Calculated properties

Task: estimate the r²SCAN + transition-state theory with r²SCAN vibrations result for Hf2Si (I4/mcm) (stoichiometric crystal) (remark: this method missed its lab check on diffusion in compounds; a lower path may exist).
Answer: activation energy for net-transport (non-tracer) diffusion of Si along the c axis at 300 °C 4.38 eV, log₁₀(Dc / cm² s⁻¹) for net Si transport at 100 °C (non-tracer) -59.2, log₁₀(Dc / cm² s⁻¹) for net Si transport at 300 °C (non-tracer) -38.6, log₁₀(Dc / cm² s⁻¹) for net Si transport at 400 °C (non-tracer) -32.8, D0,c(Si), net-transport diffusivity, not tracer 0.9 cm²/s and activation volume for net-transport (non-tracer) diffusion of Si along the c axis 0.55 atomic volumes

Q: What does harmonic transition-state theory on RPBE//rev-vdW-DF2 give for the decomposition of adsorbed SiCl₃N(CH₃)₂ to adsorbed SiCl₂N(CH₃)₂ and adsorbed Cl on the silicon-terminated (101̄1) face of hexagonal MoSi₂ (remark: the saddle is mainly another motion than the bond's breaking)?
A: The log10 of the reverse rate constant in s⁻¹ at 300 °C, per site at unit coverages is -1.3 and the log10 of the reactive uptake coefficient per gas-surface collision at T = 300 °C is -20.5.

Q: What does LAK on r²SCAN geometries give for an O atom (bonded to 2 In and 2 Zn; 3.93 Å from the defect) at interstitial H (charge +1; as a hydroxyl; nearest metals Zn at 2.5 Å, In at 2.6 Å, In at 2.6 Å, In at 2.7 Å and Ga at 2.9 Å) in InGaZnO₄ in a low-density amorphous state at 5.53 g/cm³ (remark: such values missed their lab check; a learned potential made the glass)?
A: The ¹⁷O quadrupolar coupling constant C_Q is -1.68 MHz.

Q: What does HSE06 + Boltzmann transport with a constant mean free path give for W2CoB2 (Immm) (r2SCAN structure, axes a < b < c) (remark: not checked against measurements)?
A: The three-axis average of the transverse orbital MR at a field-mean free path product of 100 T nm is 1.1 %, the three-axis average of the transverse orbital MR at a field-mean free path product of 1000 T nm is 36 %, the longitudinal orbital MR (three-axis average, field × mean free path = 100 T nm) is 0.43 % and the longitudinal orbital MR (three-axis average, field × mean free path = 1000 T nm) is 15 %.

Task: estimate the LDA result for Ce-doped polar orthorhombic HfO₂ (Pca2₁) with Ce on 6.25% of cation sites (Hf₃₀Ce₂O₆₄ SQS (one configuration), (001) film strained biaxially by +2%, collective polarization reversal, o-t-o path) (remark: not checked against measurements; the tetragonal structure is no minimum here, so the path may pass by others).
Answer: total energy change on polarization reversal with the dopant configuration frozen 3.1 meV per formula unit and switched charge density along c divided by two (Ps) 48.1 μC/cm²

Q: What does PBEsol on HSE06 geometries give for a nearest-neighbor Vac_{Si}–Hᵢ pair in alpha-quartz silicon dioxide (charge 0, spin 1/2, about C1 symmetry, nucleus: Si with 4 O at 1.61 to 1.62 Å, 3.11 Å from the atom with the most spin)?
A: The local spin population from Voronoi analysis is 0.000 electrons.

Q: What does optB88-vdW//rev-vdW-DF2 give for the cleavage of one Br atom from adsorbed HfNBr to form HfN* and Br* on the Hf/N termination of HfN(100) (remark: this method puts whole depositions too far uphill; the program warned about an electronic state)?
A: The reaction energy at infinite separation of the adsorbed species is 0.34 eV.

Q: What does scalar-relativistic r²SCAN give for the Ni + Se system (two neutral atoms in free space) (different orbitals for different spins, lowest state found)?
A: The twice the total spin projection (2S_z) at 0.6 Å is 0.00, the twice the total spin projection (2S_z) at 0.7 Å is 0.00, the twice the total spin projection (2S_z) at 0.8 Å is 0.00, the twice the total spin projection (2S_z) at 0.9 Å is 0.00, the twice the total spin projection (2S_z) at 1 Å is 0.00 and the twice the total spin projection (2S_z) at 1.1 Å is 2.

Q: What does r²SCAN + SOC give for ZrPtGe (Pnma) (r²SCAN geometry, b < a < c setting) (remark: its Fermi surface is small, so slight doping could change this greatly)?
A: The ballistic-limit conductance per cross-sectional area, current crossing the (001) plane is 0.0316 ×10¹⁵ S/m², the ballistic-limit conductance per cross-sectional area, current crossing the (100) plane is 0.0333 ×10¹⁵ S/m², the ballistic-limit conductance per cross-sectional area, current crossing the (010) plane is 0.0438 ×10¹⁵ S/m², the ballistic-limit conductance per cross-sectional area, current crossing the (110) plane is 0.0421 ×10¹⁵ S/m², the ballistic-limit conductance per cross-sectional area, current crossing the (101) plane is 0.0331 ×10¹⁵ S/m² and the ballistic-limit conductance per cross-sectional area, current crossing the (011) plane is 0.0418 ×10¹⁵ S/m².

Q: What does r2SCAN give for an O atom (bonded to 3 In and 1 Ga; 3.20 Å from the defect) at an O vacancy (charge 0; the missing O was bonded to 3 In and 1 Ga; nearest metals Ga at 1.5 Å, In at 1.8 Å, In at 2.4 Å, In at 3.3 Å and Ga at 3.3 Å) in amorphous In-Ga oxide (In:Ga = 3:1) (remark: not checked against measurements; a learned potential made the glass; with the core hole its sign may differ)?
A: The initial-state ΔBE(O 1s) vs. the O mean in the defect-free film is -0.07 eV and the initial-state O 1s core-level binding energy shift relative to the same atom in the defect-free structure is -0.09 eV.

Task: estimate the PBEsol ΔSCF on r²SCAN+rVV10 geometries result for a C atom (in CF; bonded to F, and to 3 Ru of the surface) of reacted CF2 (split into CF (on Ru) and F (on Ru)) on (2×2)-O/Ru(0001) (0.25 ML, hcp hollow) (surface concentration Γ = 0.99 nm⁻²) (remark: not checked against measurements; other products may be lower).
Answer: carbon 1s core-electron binding energy shift (ΔCEBE) from C bonded to 2 F in gaseous CF₂, after addition of the work function of the surface without adsorbate -7.59 eV

Q: What does r²SCAN+rVV10 give for w-AlN:In with In at 41.7% of cation sites (stress-free, Al₂₈In₂₀N₄₈ SQS supercell, one configuration)?
A: The mean BEC of Al perpendicular to c is 2.58 e, the Z*33(Al), mean, with axis 3 along c is 2.73 e, the mean BEC of In perpendicular to c is 2.73 e, the Z*33(In), mean, with axis 3 along c is 2.89 e, the mean BEC of N perpendicular to c is -2.64 e and the Z*33(N), mean, with axis 3 along c is -2.79 e.